CeO3Sr (space group P3m1), under biaxial strain of +0.8% in the (0001) plane
functional: GGA-PBE
cell parameter a: 3.893 Å
cell parameter along the c axis: 6.032 Å
mass per unit volume: 5.785 g/cc
average distance from each atom to its closest neighbor: 2.313 Å
minimum first-shell distance around Sr: 2.422 Å
longest Sr bond length in the first coordination shell: 2.837 Å
lab value: unstrained CeO3Sr (orthorhombic perovskite, Pnma): density = 5.81 g/cm³ (298 K, theoretical density from lattice parameters, X-ray diffraction)

LaNaO6Ru2 (space group I-42m), under biaxial strain of +1.6% in the (001) plane
functional: GGA-PBE
cell parameter a: 5.560 Å
cell parameter along the c axis: 7.890 Å
mass per unit volume: 6.264 g/cc
average distance from each atom to its closest neighbor: 2.093 Å
minimum first-shell distance around O: 1.972 Å
longest O bond length in the first coordination shell: 2.015 Å